Computed values

| Compound | Space group | Case | Method | Remark | Result |
|---|---|---|---|---|---|
| BaMoSbO6 | P312, #149 | at 300 K | r²SCAN+U | - | median group speed of heat-carrying modes in the direction of best heat conduction 2.0 km s⁻¹; median heat-carrier lifetime in the most thermally conductive direction 5.9 ps |
| silver cobalt sulfide (AgCoS2) | R-3m, #166 | - | r²SCAN + SOC | The undoped crystal's own electrons and holes change the coefficient by 10 μV/K or more up to 10¹⁹ per cm³ at 600 K and up to 10²⁰ at 900 K, and the second set's often at heavier doping and lower temperature too. Those values, of which some even have their sign reversed, hang on the gap, and on giving electrons and holes the same relaxation time. r2SCAN usually makes a gap too narrow. HSE06 gives these bands a gap of 1.23 eV | S (undoped, τ ∝ 1/DOS, 300 K) -848 μV/K; S (undoped, τ ∝ 1/DOS, 600 K) -485 μV/K; S (undoped, τ ∝ 1/DOS, 900 K) -348 μV/K |
| MnCrO3 | P-1 | at 600 K | r²SCAN+U | - | lattice contribution to the thermal conductivity parallel to a 11 W/(m K); κ_L along b 10 W/(m K); c-axis lattice thermal conductivity 12 W/(m K) |
| Ba2ScO3F | I4mm, #107 | - | r2SCAN | - | volume per atom 16.6 A^3/atom |
| scandium iridium oxide (Sc6IrO12) | R-3, #148 | - | r2SCAN | - | single-axis rms displacement u_rms (Sc, 0 K) 0.042 angstrom; single-axis rms displacement u_rms (Ir, 0 K) 0.025 angstrom; single-axis rms displacement u_rms (O, 0 K) 0.055 angstrom |
| ordered W0.5Mo0.5Se2 | P-3m1, #164 | - | HSE06 + SOC | - | S (undoped, τ ∝ 1/DOS, 900 K) 479 μV/K |
| sodium osmium oxide (Na2OsO4) | P-62m, #189 | electrons | r²SCAN + SOC | The undoped crystal's own electrons and holes change the coefficient by 10 μV/K or more up to 10¹⁸ per cm³ at 300 K, up to 10²⁰ at 600 K and up to 10²¹ at 900 K, and the second set's often at heavier doping and lower temperature too. Those values, of which some even have their sign reversed, hang on the gap, and on giving electrons and holes the same relaxation time. r2SCAN usually makes a gap too narrow. HSE06 gives these bands a gap of 1.79 eV; The electrons are so heavy that they may hop rather than move in bands, which the calculation assumes | thermopower at 300 K for a doping level of 1e+18 cm⁻³ -762 μV/K; thermopower at 300 K for a doping level of 1e+19 cm⁻³ -585 μV/K; thermopower at 300 K for a doping level of 1e+20 cm⁻³ -386 μV/K; thermopower at 300 K for a doping level of 1e+21 cm⁻³ -191 μV/K |
| calcite-type AlBO3 | - | - | r2SCAN | - | largest ω_LO among the polar modes 1452 1/cm |
| platinum fluoride (PtF4) | Fdd2, #43 | - | r2SCAN | - | Δa/a_0 in percent at a ΔV/V_0 of 1% 0.18; Δb/b (%) per 1% ΔV/V 0.00; linear strain along c (%) per 1% increase in volume 0.82 |
| iridium telluride (IrTe2) | P-3m1, #164 | - | PBEsol + SOC | - | high-energy cut-off of the phonon spectrum 22 meV |
| rock-salt GeSe | Fm-3m, #225 | holes | r²SCAN + SOC | The undoped crystal's own electrons and holes change the coefficient by 10 μV/K or more up to 10¹⁸ per cm³ at 300 K, up to 10¹⁹ at 600 K and up to 10¹⁹ at 900 K, and the second set's often at heavier doping and lower temperature too. Those values hang on the gap, and on giving electrons and holes the same relaxation time. r2SCAN usually makes a gap too narrow. HSE06 gives these bands a gap of 0.14 eV | thermopower at 300 K for a doping level of 1e+18 cm⁻³ 106 μV/K; thermopower at 300 K for a doping level of 1e+19 cm⁻³ 84 μV/K; thermopower at 300 K for a doping level of 1e+20 cm⁻³ 41 μV/K |
| SrIn2N2 | P63/mmc | at 300 K | r2SCAN | - | upper cut-off frequency enclosing 50% of the integrated spectral thermal conductivity κ(ω) 79 1/cm; upper cut-off frequency enclosing 90% of the integrated spectral thermal conductivity κ(ω) 156 1/cm |